At the ωB97X-D3(BJ) level, gaseous IrCp(vtms)⁺ (doublet, cation of: (cyclopentadienyl)(vinyltrimethylsilane)iridium) shows a shortest central atom–ligand distance d(Ir–C) of 2.120 angstrom, a max. central atom-ligand distance d(Ir-C) of 2.238 angstrom and a Cp-Ir-vtms angle of 136 degrees.